First-principles data

1. CaZrN2 [R-3m], at 4.5 GPa: hybrid DFT (HSE06) calculated direct band gap 2.105 eV
2. Pb3SnTe4 [P4/mmm]: DFT (LDA) V/N 31.8 Å3/atom
3. CaLa2Ir [R-3m]: DFT-PBEsol elastic constant C13 12.29 GPa, elastic constant C33 26.79 GPa, elastic constant C44 8.29 GPa, Voigt-Reuss-Hill Poisson ratio ν_VRH 0.295, longitudinal acoustic velocity (polycrystalline average) 2.530 km s⁻¹, transverse wave speed c_T in a polycrystalline solid 1.364 km s⁻¹
4. AlPO4 [P21], +1.2% biaxial strain in the (001) plane: r²SCAN+D3(BJ)-ATM strain energy E_s 0.425 meV per atom, mean in-plane stress (negative in compression) 0.414 GPa
5. ordered Cd0.75Zn0.25S [P-43m]: hybrid DFT (HSE06) calculated direct band gap 2.163 eV
6. NaLi2AgI4 [I-42m]: DFT (r2SCAN) formation energy -1.24 eV per atom
7. ordered In0.5Al0.5N [R-3m], at p = 7.5 GPa: SCAN V/N 10.1 Å3/atom
8. Ca2La4Co3Ni [Cm]: DFT-PBEsol longitudinal acoustic velocity (polycrystalline average) 3.095 km s⁻¹, transverse wave speed c_T in a polycrystalline solid 1.566 km s⁻¹, Debye temperature from elastic constants 179.6 K